Computed values

Formula	Space group	Case	Theory	Remark	Result
aqueous cleavage of the Ge-N bond of Ge(OH)3-NHGeH3 (a cluster model of germanium oxynitride) by OH⁻	-	extra explicit waters: 3, etchant: 1 M, mechanism: associative	ωB97M-V/SMD//B3LYP-D4	this method missed its lab check; the change with temperature is unreliable	maximum Gibbs energy rise from the reactants or any minimum to a later transition state at 80 °C 44.1 kJ mol⁻¹; per-bond log10 TST rate (rate in s⁻¹) for 1 M etchant at T = 80 °C 6.4
cleavage of the CClBr–Br bond in gas-phase CClBr2	-	-	ωB97M-V//ωB97X-D3(BJ)	not checked against measurements	ΔE_diss(0 K) 2.17 eV
gaseous RuMe(CO)2⁻	-	singlet, anion of: dicarbonyl(methyl)ruthenium	ωB97X-D3(BJ)	-	Hirshfeld atomic charge of Ru 0.07 e; net Hirshfeld charge on the Me ligand -0.42 e; minimum Hirshfeld charge on a single CO ligand -0.34 e; highest Hirshfeld charge on any carbonyl ligand -0.31 e
InP	F-43m	Be on In's site at the P core of the 90° Shockley partial, Burgers vector 1/6⟨112⟩, line along ⟨110⟩, glide plane (111), core structure: glide set, with the double-period reconstruction, one defect per 16.7 Å of line	HSE06 on r²SCAN geometries	the same calculation in r2SCAN missed its lab check in Si; includes the potential of a charged line, which depends on the cell	segregation energy to the dislocation with EF at VBM + 0.55 eV, sign chosen so that positive means attraction 0.53 eV; segregation energy to the dislocation with EF at VBM + 1.35 eV, sign chosen so that positive means attraction 0.53 eV
α-quartz O2Si	P3_221	Li–N defect pair (Li_i–N_O), charge state +1, C1 symmetry	PBEsol at r²SCAN's lattice	-	average distance between the defect N atom and 2 neighboring Si atoms 1.721 Å
Ca–Tl pair (neutral atoms, isolated)	-	lowest electronic state identified	scalar-relativistic r²SCAN	-	energy of the next electron configuration found above the lowest at 2.6 Å separation 0.20 eV; energy of the next electron configuration found above the lowest at 2.8 Å separation 0.09 eV
Te–W pair (neutral atoms, isolated)	-	lowest electronic state identified	scalar-relativistic r²SCAN	-	energy of the next electron configuration found above the lowest at 2 Å separation 0.10 eV; energy of the next electron configuration found above the lowest at 2.2 Å separation 0.36 eV; energy of the next electron configuration found above the lowest at 2.4 Å separation 0.63 eV
gas-phase reaction Pt(PF3)4 → Pt(PF3)3 + PF3	-	-	a collision-limit estimate on ωB97M(2)//PBE0-D3(BJ) with Lindemann falloff	not checked against measurements	common logarithm of an upper bound to k in s⁻¹ at 300 °C, N2 bath gas at 100 Pa 6.6
La-doped m-ZrO2 (P21/c), 12.5 cat% La, with 3.12% compensating O vacancies	-	fully relaxed Zr28La4O62 supercell, one special quasi-random structure	r2SCAN meta-GGA	not checked against measurements	shortest lattice parameter of the pseudocubic cell 5.230 Å; intermediate pseudocubic lattice constant 5.277 Å; max(apc, bpc, cpc) 5.385 Å
CW	P-6m2	random substitution of carbon by nitrogen, c = 2.9/100 per lattice site, or 6% relative to C sites only	DFT (PBEsol)	-	typical nearest-neighbour N–N separation 5.16 Å; typical nearest-neighbor distance from N to C 2.82 Å; typical nearest-neighbor distance from N to W 2.19 Å; typical nearest-neighbour C–C separation 2.83 Å; typical nearest-neighbor distance from C to W 2.18 Å; typical nearest-neighbour W–W separation 2.82 Å
gaseous AlH(SiMe3)	-	name: hydrido(trimethylsilyl)aluminium	PBE0-D3(BJ)//ωB97X-D3(BJ)	not checked against measurements	ionization energy without geometry relaxation 6.84 eV; adiabatic ionization energy 6.09 eV; vertical electron affinity (VEA) 0.63 eV; adiabatic electron affinity 1.11 eV; anion VDE 1.50 eV
wurtzite GaN	P63mc	B on Ga's site, charge +1, spin 1/2, about C3v symmetry, nucleus: Ga with 4 N at 1.93 to 2.05 Å, 5.2 Å from the atom with the most spin, mean of 3 alike	r²SCAN on HSE06 geometries	the isotropic part lacks core polarization; in a test radical the isotropic part was over 25% off the all-electron value	isotropic hf interaction constant a of ⁶⁹Ga -10.2 MHz; Ga-69 dipolar hyperfine constant A_dip (A∥ = A_iso + 2A_dip) 1.16 MHz
otherwise H-passivated 4H-SiC (000-1) surface	-	reaction SiH3* + H* → SiH2* + H2(g) (elimination from an adsorbed fragment; the group's H leaves with the other site's H) at two neighbouring top atoms (C-SiH3 and C-H), simulation cell of area 0.98 nm²	transition-state theory on RPBE//r²SCAN+rVV10	not checked against measurements	common logarithm of the barrier-crossing rate coefficient in s⁻¹ at 1100 °C 0.5; common logarithm of the barrier-crossing rate coefficient in s⁻¹ at 1350 °C 2.4; common logarithm of the barrier-crossing rate coefficient in s⁻¹ at 1600 °C 3.9
the reaction Ni(CH3N(CH2)CH2CH2N(CH3)CH3)Cl2* → NiCl2* + CH3N(CH2)CH2CH2N(CH3)CH3* on Al/Ni-terminated NiAl(110)	-	-	harmonic transition-state theory on r²SCAN+rVV10//rev-vdW-DF2	the same calculation in rev-vdW-DF2 missed its lab check on barriers; the barrier may be far too high, as the path may not begin at the reactant's lowest pose	log10 of the forward rate coefficient in s⁻¹ at 200 °C 5.0; log10 of the forward rate coefficient in s⁻¹ at 300 °C 6.2; log10 of the forward rate coefficient in s⁻¹ at 400 °C 7.1; log10 of the reverse reaction rate per site in s⁻¹ at unit coverages and 300 °C 5.7
reaction Mo(N(CH3)2)4* → Mo(N(CH3)2)3* + N(CH3)2* on Si-terminated tetragonal MoSi2(112) precovered with 3.6 N(CH3)2 per nm²	-	A = 1.65 nm²	rev-vdW-DF2	this method missed its lab check on clean surfaces' barriers; the clean surface's value is doubtful; DFT didn't follow the whole path; it binds differently on the clean surface	transition-state destabilisation relative to the clean surface, both energies referenced to the gas (positive = less stable) 2.70 eV
surface site with coordination number 5 on α-AlF3(01-12)	-	ligand transfer F* + SiCl2(CH3)2 → Cl* + SiFCl(CH3)2, which hands Cl to a top Al atom (originally bonded to 5 F), cell area 1.92 nm²	RPBE//r²SCAN+rVV10	not checked against measurements; the ligand ends on another atom	ΔE_rxn (separated reactants → separated products) 0.01 eV; product desorption energy -0.42 eV